Calculated properties

| Formula | System | Method | Remark | Result |
|---|---|---|---|---|
| bare Mo(110) | F atom (in F5W; bonded to W) of the adsorbed product of the step WF6 → WF5* + F*, coverage 0.89 per nm² | r2SCAN on r2SCAN+rVV10 geometries | the product may have lower forms; a charge-transfer final state, so the main line may lie higher | QTAIM charge of F in the presence of the core hole, including the hole's charge 0.02 e; extra electrons in the adsorbate's Bader volumes with the core hole relative to the ground state (overestimate of charge transfer) 0.87 |
| In-Zn-O in the amorphous phase (In:Zn at. ratio 1:2) | O atom (neighbours In at 2.08 Å (which has 5 O), In at 2.17 Å (4 O), In at 2.19 Å (5 O); 2.56 Å from the defect) at an O vacancy (charge +1; the missing O was bonded to 2 In and 2 Zn; nearest metals In at 1.7 Å, Zn at 2.2 Å, Zn at 2.5 Å, In at 2.6 Å and Zn at 2.9 Å) | HSE06 on r2SCAN geometries | not checked against measurements; a learned potential made the glass; it may ionize in a larger cell; this form is never the stable one in HSE06 | ¹⁷O Fermi contact term -56.1 MHz; principal ¹⁷O hyperfine coupling constant of smallest magnitude -43.6 MHz; ¹⁷O hyperfine coupling Ayy (intermediate-magnitude principal value) -43.8 MHz; principal ¹⁷O hyperfine coupling constant of largest magnitude -80.7 MHz |
| reaction iPr-dad* → 2 CH3CH(CH3)NCH* on Ni/Si-terminated NiSi(111) | iPr-dad: 1,4-diisopropyl-1,4-diazabutadiene | harmonic transition-state theory on rev-vdW-DF2 | this method missed its lab check on barriers; the barrier may be too low, as DFT didn't follow the whole path | log10 of the reverse rate coefficient in s⁻¹ per surface site at 300 °C, for unit coverages of the reacting species 6.1; log₁₀ of the surface reaction probability per collision from the gas phase at 300 °C 0.0 |
| InGaZnO4 (amorphous, quench rate = 3 K/ps) | Zn atom (bonded to 5 O; to 4 O without the defect; 3.83 Å from the defect) at interstitial H (charge +1; as a hydroxyl; nearest metals Zn at 2.4 Å, Zn at 2.4 Å, In at 2.6 Å, Zn at 2.7 Å and In at 2.9 Å) | r2SCAN | not checked against measurements; a learned potential made the glass; without the cell's charged background, about 0.2 eV higher per unit of positive charge; with the core hole its sign may differ | initial-state Zn 1s core-level shift (CLS) from the mean Zn binding energy in the defect-free film -0.12 eV; ΔEB(Zn 1s, initial state) with respect to the same site in the defect-free cell -0.04 eV |